Calculated properties

[r2SCAN+rVV10] Ag2CrTe4 in Imma: shear modulus = 10.5 GPa, Young's modulus = 29.8 GPa, Poisson ratio = 0.41, density = 6.72 g/cm³, hydrostatic bulk modulus = 55.3 GPa, universal anisotropy index = 0.43
[r²SCAN] CaP2O6 in P21/c: shear modulus = 33.9 GPa, Young's modulus = 84.7 GPa, Poisson ratio = 0.25, density = 2.86 g/cm³, hydrostatic bulk modulus = 56.5 GPa, universal anisotropy index = 0.10 [measured: density 2.872 g/cm³ (monoclinic, crystalline polyphosphate fibre); CaP2O6 (amorphous): Young's modulus 55.3 GPa (293 K)]